First-principles data

formula  system  method  remark  quadrupole coupling C_Q of ¹⁷O [MHz]
InGaZnO$_{4}$ in the amorphous phase  O atom (bonded to 1 In, 1 Ga and 1 Zn; 3.01 Å from the defect) at interstitial H (charge -1; as H on metal; nearest metals Ga at 1.6 Å, Zn at 1.7 Å, In at 2.9 Å, Zn at 3.0 Å and Zn at 3.5 Å)  HSE06 on r²SCAN geometries  such values missed their lab check; a learned potential made the glass; usually not the lowest form at this charge; includes a lasting rearrangement of the glass  5.40